{"compound": "orthorhombic Pca2₁ HfO2", "system": "pinned to the (111) surface mesh of the polar phase at -1% biaxial strain, own lowest-energy film orientation", "method": "r2SCAN+rVV10", "remark": "not checked against measurements", "ΔE vs. polar Pca21 film [meV per formula unit]": 0.0}
{"compound": "ZrO2 (monoclinic, P21/c)", "system": "pinned to the (001) surface mesh of the polar phase at -2% biaxial strain, own lowest-energy film orientation", "method": "RPA@r2SCAN on r2SCAN+rVV10 geometries", "remark": "not checked against measurements", "ΔE vs. polar Pca21 film [meV per formula unit]": -27.8}
{"compound": "Ge-substituted Hf0.5Zr0.5O2 (monoclinic, P21/c) with a Ge cation fraction of 6.25%", "system": "in-plane cell vectors of the polar phase's (001) plane scaled by 0% biaxial strain, own orientation of lowest energy, one special quasi-random Hf15Zr15Ge2O64 cell", "method": "GGA-PBEsol", "remark": "not checked against measurements", "ΔE vs. polar Pca21 film [meV per formula unit]": -34.4}
{"compound": "antipolar Pbca phase of Hf0.5Zr0.5O2 with Ga substituted on 6.25% of the cation sites and 1.56% of the O sites vacant for charge compensation", "system": "in-plane cell vectors of the polar phase's (111) plane scaled by +1% biaxial strain, own orientation of lowest energy, one special quasi-random Hf15Zr15Ga2O63 cell", "method": "DFT-LDA", "remark": "not checked against measurements", "ΔE vs. polar Pca21 film [meV per formula unit]": -2.7}
{"compound": "antipolar Pbca phase of ZrO2 with Ca substituted on 3.12% of the cation sites and 1.56% of the O sites vacant for charge compensation", "system": "in-plane cell vectors of the polar phase's (111) plane scaled by +2% biaxial strain, own orientation of lowest energy, one special quasi-random Zr31CaO63 cell", "method": "DFT-LDA", "remark": "not checked against measurements", "ΔE vs. polar Pca21 film [meV per formula unit]": -0.6}
{"compound": "polar Pca2₁ HfO2 containing Ba on 3.12% of cation sites together with compensating O-site vacancies on 1.56% of O sites", "system": "in-plane cell vectors of the polar phase's (111) plane scaled by +2% biaxial strain, own orientation of lowest energy, one special quasi-random Hf31BaO63 cell", "method": "DFT-LDA", "remark": "not checked against measurements", "ΔE vs. polar Pca21 film [meV per formula unit]": 0.0}
{"compound": "polar Pca2₁ ZrO2 containing Gd on 6.25% of cation sites together with compensating O-site vacancies on 1.56% of O sites", "system": "in-plane cell vectors of the polar phase's (001) plane scaled by +3% biaxial strain, own orientation of lowest energy, one special quasi-random Zr30Gd2O63 cell", "method": "DFT-LDA", "remark": "not checked against measurements", "ΔE vs. polar Pca21 film [meV per formula unit]": -22.7}
{"compound": "tetragonal (P42/nmc) Hf0.5Zr0.5O2 with Y on 6.25% of the cation sites and compensating vacancies on 1.56% of the O sites", "system": "clamped to the polar phase's (001) plane at -2% biaxial strain, in its own lowest orientation, one quasi-random Hf15Zr15Y2O63 cell", "method": "r²SCAN", "remark": "the same calculation in r2SCAN+rVV10 missed its lab check", "ΔE vs. polar Pca21 film [meV per formula unit]": 16.4}